DFT results

[HSE] Mg1 Se2 Zn1 (P-4m2, #115), O interstitial, an ordered alloy (remark: a lower state may be missing; the host's gap may be too narrow; this method missed its lab check): ε(0/+) − E_v = 0.20 eV, donor ionization energy (0/+) = 2.74 eV, ε(2-/0) − E_v = 1.96 eV, E_c − ε(2-/0) = 0.98 eV
[r²SCAN] diamond cubic silicon (Fd-3m, #227), complex formed by a N interstitial and an As substitutional, net spin 1 μB at charge +1 and 0 μB at charge 0 (remark: one charge is never the lowest (negative U); one charge would lose its carrier to a band; this method missed its lab check): ε(0/+) − E_v = -0.10 eV, donor ionization energy (0/+) = 0.87 eV